At the r²SCAN level, Ba7Sc(BO3)6 (space group R-3) shows a mean Bader basin volume (Ba) of 24.2 Å³, a mean Bader basin volume (Sc) of 8.4 Å³, a mean Bader basin volume (B) of 1.7 Å³ and a mean Bader basin volume (O) of 16.3 Å³.
At the r²SCAN level, Y4RuAl12 (space group Im-3m) shows a mean Bader basin volume (Y) of 15.8 Å³, a mean Bader basin volume (Ru) of 34.7 Å³ and a mean Bader basin volume (Al) of 18.5 Å³.
According to r2SCAN+rVV10, C9H15CoNO7P2 (space group Cc) has a mean Bader basin volume (N) of 8.5 Å³, a mean Bader basin volume (H) of 5.1 Å³, a mean Bader basin volume (Co) of 9.4 Å³, a mean Bader basin volume (C) of 10.7 Å³, a mean Bader basin volume (P) of 3.5 Å³ and a mean Bader basin volume (O) of 16.2 Å³.
According to r²SCAN, Ti2Nb5 (space group I4/mmm) has a mean Bader basin volume (Ti) of 14.5 Å³ and a mean Bader basin volume (Nb) of 19.2 Å³.
At the r2SCAN+rVV10 level, CsAgTe2 (space group C2/m) shows a mean Bader basin volume (Cs) of 38.1 Å³, a mean Bader basin volume (Ag) of 23.1 Å³ and a mean Bader basin volume (Te) of 42.3 Å³.
At the r²SCAN level, AgAu10Ga2 (space group Fmmm) shows a mean Bader basin volume (Ag) of 19.8 Å³, a mean Bader basin volume (Au) of 20.4 Å³ and a mean Bader basin volume (Ga) of 11.0 Å³.
According to r²SCAN, NaTaO3 (space group Cmcm) has a mean Bader basin volume (Na) of 8.1 Å³, a mean Bader basin volume (Ta) of 8.9 Å³ and a mean Bader basin volume (O) of 13.9 Å³.
According to r²SCAN, CaCu3Ir4O12 (space group Im-3) has a mean Bader basin volume (Ca) of 11.0 Å³, a mean Bader basin volume (Cu) of 9.5 Å³, a mean Bader basin volume (Ir) of 12.0 Å³ and a mean Bader basin volume (O) of 10.0 Å³.
According to r²SCAN, Ti7P2S2 (space group Imm2) has a mean Bader basin volume (Ti) of 11.6 Å³, a mean Bader basin volume (P) of 21.0 Å³ and a mean Bader basin volume (S) of 19.1 Å³.
At the r2SCAN+rVV10 level, K3Ho3ZrS8 (space group R-3m) shows a mean Bader basin volume (K) of 21.1 Å³, a mean Bader basin volume (Ho) of 15.1 Å³, a mean Bader basin volume (Zr) of 12.6 Å³ and a mean Bader basin volume (S) of 32.6 Å³.
At the r2SCAN+rVV10 level, BaCuGa (space group P-1) shows a mean Bader basin volume (Ba) of 42.5 Å³, a mean Bader basin volume (Cu) of 16.7 Å³ and a mean Bader basin volume (Ga) of 28.7 Å³.
At the r²SCAN level, Mn3Pd12Al (space group P4/mmm) shows a mean Bader basin volume (Mn) of 10.8 Å³, a mean Bader basin volume (Pd) of 16.4 Å³ and a mean Bader basin volume (Al) of 7.1 Å³.
According to r2SCAN+rVV10, RuPtSb6 (space group C2/m) has a mean Bader basin volume (Ru) of 19.4 Å³, a mean Bader basin volume (Pt) of 23.4 Å³ and a mean Bader basin volume (Sb) of 26.4 Å³.
At the r²SCAN level, Pd3ZnIn2 (space group P4/mmm) shows a mean Bader basin volume (Pd) of 17.9 Å³, a mean Bader basin volume (Zn) of 11.9 Å³ and a mean Bader basin volume (In) of 15.9 Å³.
According to r2SCAN+U, Mn2WO5 (space group C2/c) has a mean Bader basin volume (Mn) of 10.4 Å³, a mean Bader basin volume (W) of 8.5 Å³ and a mean Bader basin volume (O) of 13.1 Å³.
According to r²SCAN, Sc6MgNi2 (space group Immm) has a mean Bader basin volume (Sc) of 16.7 Å³, a mean Bader basin volume (Mg) of 30.2 Å³ and a mean Bader basin volume (Ni) of 27.9 Å³.